We ran r²SCAN on Bi5Ru2O12 (bismuth ruthenium oxide) (C2/m) and found that its ρ is 8.73 g/cm^3 and its atomization energy per atom is 4.29 eV per atom.

When CaZn2N2 (calcium zinc nitride) (P-3m1) is calculated with r²SCAN, the ρ is 5.38 g/cm^3 and the formation energy ΔEcp relative to the most competing phases is -83 meV per atom.

When MgZr3O (magnesium zirconium oxide) (Cmcm) is calculated with r²SCAN, the ρ is 5.64 g/cm^3, the formation energy ΔEcp relative to the most competing phases is 85 meV per atom, the atomization energy per atom is 5.45 eV per atom and the DOS at EF is 0.55 per eV per atom.

When MnCoGa intermetallic (P-3m1) (NSP calculation) is calculated with r²SCAN, the ρ is 9.03 g/cm^3, the atomization energy per atom is 3.35 eV per atom and the DOS at EF is 2.163 per eV per atom.

When CsSc5Se8 (cesium scandium selenide) (C2/m) is calculated with r²SCAN, the ρ is 4.48 g/cm^3, the formation energy ΔEcp relative to the most competing phases is -9 meV per atom and the atomization energy per atom is 4.90 eV per atom.

We ran r²SCAN on Mg2CoIr5B2 (magnesium cobalt iridium boride) (P4/mbm) and found that its ρ is 14.17 g/cm^3, its formation energy ΔEcp relative to the most competing phases is -35 meV per atom, its atomization energy per atom is 6.03 eV per atom and its DOS at EF is 0.35 per eV per atom.

We ran r²SCAN on MgBe2Te3 (magnesium beryllium telluride) (Cmc2_1) and found that its ρ is 4.53 g/cm^3, its formation energy ΔEcp relative to the most competing phases is 34 meV per atom and its atomization energy per atom is 3.32 eV per atom.

We ran r²SCAN on chalcopyrite BeSnN2 and found that its ρ is 5.87 g/cm^3, its formation energy ΔEcp relative to the most competing phases is 85 meV per atom and its atomization energy per atom is 4.59 eV per atom.

We ran r²SCAN+U+rVV10 on CdMn2I6 (cadmium manganese iodide) (P-31m) and found that its ρ is 5.24 g/cm^3 and its formation energy ΔEcp relative to the most competing phases is 2 meV per atom.

When hexagonal zinc telluride (P6_3mc) is calculated with r²SCAN+rVV10, the ρ is 5.68 g/cm^3, the formation energy ΔEcp relative to the most competing phases is 6 meV per atom and the atomization energy per atom is 2.60 eV per atom. Measurements on ZnTe (F-43m) find a cohesive energy of 109 kcal/mol. Measurements on ZnTe (zincblende, F-43m) find a density of 5.7 g/cm³.

When SrV8O20 (strontium vanadium oxide) (P1) is calculated with r²SCAN+U, the ρ is 3.40 g/cm^3 and the formation energy ΔEcp relative to the most competing phases is 14 meV per atom.

We ran r²SCAN+rVV10 on pyrite-type palladium diarsenide and found that its ρ is 7.86 g/cm^3, its formation energy ΔEcp relative to the most competing phases is -111 meV per atom, its atomization energy per atom is 3.88 eV per atom and its DOS at EF is 0.14 per eV per atom. When it is measured, the density is 7.935 g/cm³ (pyrite, 298 K).

We ran r²SCAN on LaNiPN (P4/nmm) and found that its ρ is 6.86 g/cm^3, its formation energy ΔEcp relative to the most competing phases is -45 meV per atom, its atomization energy per atom is 5.49 eV per atom and its DOS at EF is 0.34 per eV per atom.

When Si2(CN2)N2 (Pc) (NSP calculation) is calculated with r²SCAN+rVV10, the ρ is 2.33 g/cm^3 and the atomization energy per atom is 6.03 eV per atom.

When Pb2GeTeSe2 (P3m1) is calculated with r²SCAN+rVV10, the ρ is 7.51 g/cm^3, the formation energy ΔEcp relative to the most competing phases is 40 meV per atom and the atomization energy per atom is 3.44 eV per atom.

We ran r²SCAN+U on Mn2GeO4 (Pbam) and found that its ρ is 5.66 g/cm^3 and its formation energy ΔEcp relative to the most competing phases is 17 meV per atom. In the lab, it shows a density of 5.69 g/cm³ (δ, Sr2PbO4 type, powder, X-ray density).

We ran r²SCAN+rVV10 on K2SnAs2S6 (P-3) and found that its ρ is 3.23 g/cm^3, its formation energy ΔEcp relative to the most competing phases is -30 meV per atom and its atomization energy per atom is 3.45 eV per atom. Experiment gives K2SnAs2S6 (phase not stated) a density of 3.18 g/cm³ (calculated from X-ray cell).

When HfTiO4 (hafnium titanate) (P-42_1m) is calculated with r²SCAN, the ρ is 7.01 g/cm^3 and the atomization energy per atom is 7.25 eV per atom. Experiment gives HfTiO4 (Pbcn) a density of 7.21 g/cm³.

We ran r²SCAN+rVV10 on Sc2Se3 (scandium(III) selenide) (Fddd) and found that its ρ is 4.55 g/cm^3, its formation energy ΔEcp relative to the most competing phases is -99 meV per atom and its atomization energy per atom is 5.28 eV per atom. When it is measured, the density is 4.55 g/cm³ (Sc2S3 type, orthorhombic, 298 K) and the cohesive energy is 4.91 eV per atom (heats of formation).

When DyFe2Al10 intermetallic (Cmcm) is calculated with r²SCAN, the ρ is 4.55 g/cm^3, the formation energy ΔEcp relative to the most competing phases is -16 meV per atom and the DOS at EF is 0.28 per eV per atom.

When Mn2SiO4 (manganese orthosilicate) (Pnma) is calculated with r²SCAN+U, the ρ is 4.12 g/cm^3. Measurements on Mn2SiO4 (Pnma) find a density of 4.1 g/cm³ (tephroite, mineral specific gravity).

We ran r²SCAN on CaB2C6 (P6/mmm) and found that its ρ is 2.15 g/cm^3, its formation energy ΔEcp relative to the most competing phases is 34 meV per atom, its atomization energy per atom is 6.90 eV per atom and its DOS at EF is 0.04 per eV per atom.

We ran r²SCAN+U+rVV10 on Sc3VO6 (scandium vanadium oxide) (Ia-3) and found that its ρ is 4.09 g/cm^3 and its formation energy ΔEcp relative to the most competing phases is 16 meV per atom.

We ran r²SCAN on Dy3Cu2Ga3 intermetallic (Cmcm) and found that its ρ is 8.63 g/cm^3, its formation energy ΔEcp relative to the most competing phases is 19 meV per atom and its DOS at EF is 0.56 per eV per atom.

When ScNiRu intermetallic (Imma) is calculated with r²SCAN, the ρ is 7.66 g/cm^3, the formation energy ΔEcp relative to the most competing phases is 0 meV per atom, the atomization energy per atom is 5.44 eV per atom and the DOS at EF is 0.81 per eV per atom.

When HfZn intermetallic (Pm-3m) is calculated with r²SCAN, the ρ is 11.52 g/cm^3, the formation energy ΔEcp relative to the most competing phases is 6 meV per atom, the atomization energy per atom is 4.19 eV per atom and the DOS at EF is 0.23 per eV per atom.

We ran r²SCAN on orthorhombic CaZrO3 (Pnma) and found that its ρ is 4.62 g/cm^3, its formation energy ΔEcp relative to the most competing phases is -20 meV per atom and its atomization energy per atom is 6.85 eV per atom. As measured, it has a density of 4.621 g/cm³ (perovskite type, X-ray cell volume).

When La3Ni4Ge4 (lanthanum nickel germanide) (Immm) is calculated with r²SCAN, the ρ is 7.35 g/cm^3, the formation energy ΔEcp relative to the most competing phases is -3 meV per atom, the atomization energy per atom is 4.91 eV per atom and the DOS at EF is 0.76 per eV per atom.

When Sc4Ag2O (I4/mmm) (no spin) is calculated with r²SCAN, the ρ is 5.19 g/cm^3, the atomization energy per atom is 4.51 eV per atom and the DOS at EF is 1.294 per eV per atom.

We ran r²SCAN on Zr5Au3 (P4/mmm) and found that its ρ is 10.44 g/cm^3, its formation energy ΔEcp relative to the most competing phases is 24 meV per atom, its atomization energy per atom is 5.30 eV per atom and its DOS at EF is 0.60 per eV per atom.

When GeH3Cl (chlorogermane) (Cmc2_1) is calculated with rev-vdW-DF2, the ρ is 2.29 g/cm^3 and the formation energy ΔEcp relative to the most competing phases is 86 meV per atom.

When Li6MgNi7O16 (lithium magnesium nickel oxide) (P-1) is calculated with r²SCAN, the ρ is 4.58 g/cm^3, the formation energy ΔEcp relative to the most competing phases is 36 meV per atom and the atomization energy per atom is 4.51 eV per atom.